Computed values

Calculations on Hf3Fe8Zn (space group R3m) with r²SCAN yield a field gradient Vzz (Zn) of -0.23 ×10²¹ V/m², a field gradient's asymmetry (Zn) of 0.00, a quadrupole coupling size (Zn) of 0.667 MHz and a highest NQR line (Zn) of 0.200 MHz. Calculations on rhombohedral potassium yttrium niobium bromide (KYNb₆Br₁₈) (space group R3) with r2SCAN+rVV10 yield a field gradient Vzz (K) of 0.184 ×10²¹ V/m², a field gradient's asymmetry (K) of 0.00, a quadrupole coupling size (K) of 0.269 MHz, a highest NQR line (K) of 0.134 MHz, a field gradient Vzz (Y) of -0.21 ×10²¹ V/m² and a field gradient's asymmetry (Y) of 0.00.